Calculated properties

## interstitial O in a stack of amorphous HfO2 between TiN(001) electrodes with 5.2 more O per nm², 2.3 Å inside the electrode from interface 1, 8.6×10¹³ per cm²
HSE06 results
remark: one site in one model; the defect moves or rebonds away from this site; not checked against measurements
formation energy with EF at the electrode Fermi level, relative to O2 molecules: 0.67 eV